DFT results

PbTeO3 in R3m / a calculation of effective masses (r²SCAN on HSE06's structure, without spin-orbit coupling) / ⟨mh*⟩ (r²SCAN): 0.47 m_0 / DOS effective mass of electrons mde: 0.38 m_0 / minimum directional electron effective mass: 0.36 m_0 / heaviest principal electron mass: 0.46 m_0 / interband spacing to the next-higher band at the electron band edge: 0.40 eV / density of states effective mass of holes mdh: 0.47 m_0
Mg2ZnO3 in I4/mmm / a calculation of effective masses (r²SCAN on HSE06's structure, without spin-orbit coupling) / ⟨mh*⟩ (r²SCAN): 0.88 m_0 / DOS effective mass of electrons mde: 0.32 m_0 / minimum directional electron effective mass: 0.32 m_0 / heaviest principal electron mass: 0.33 m_0 / interband spacing to the next-higher band at the electron band edge: 4.68 eV / density of states effective mass of holes mdh: 4.20 m_0
tetragonal Ba2PoO4 in No. 139 / a calculation of effective masses (r²SCAN on HSE06's structure, without spin-orbit coupling) / ⟨mh*⟩ (r²SCAN): 0.13 m_0 / DOS effective mass of electrons mde: 0.32 m_0 / minimum directional electron effective mass: 0.11 m_0 / heaviest principal electron mass: 0.55 m_0 / interband spacing to the next-higher band at the electron band edge: 0.70 eV / density of states effective mass of holes mdh: 0.66 m_0
rhombohedral GaSn2TaO6 in No. 146 / a calculation of effective masses (r²SCAN on HSE06's structure, without spin-orbit coupling) / ⟨mh*⟩ (r²SCAN): 0.63 m_0 / DOS effective mass of electrons mde: 4.57 m_0 / minimum directional electron effective mass: 1.14 m_0 / heaviest principal electron mass: 1.98 m_0 / interband spacing to the next-higher band at the electron band edge: 0.33 eV / density of states effective mass of holes mdh: 0.64 m_0